Simulation summary

formula  case  method  remark  length of the Ru–Ru bond to the adsorbate [Å]
clean RuAl(110) surface  surface Ru atom (bonded to 6 Al and 4 Ru, and to 2 C and Ru of the adsorbate; 0.3 Å above the adsorbate-free surface's top heavy atom; one of 2 alike) beside intact adsorbed (2,4-dimethylpentadienyl)(ethylcyclopentadienyl)ruthenium, at a coverage of 1.00/nm²  r2SCAN+rVV10  partly dissociated, with a bond stretched by over 18%  2.76